## Hf3Ge2 (P4/mbm), (100) surface, 10.6 Å film
rev-vdW-DF2 results
electron work function: 4.07 eV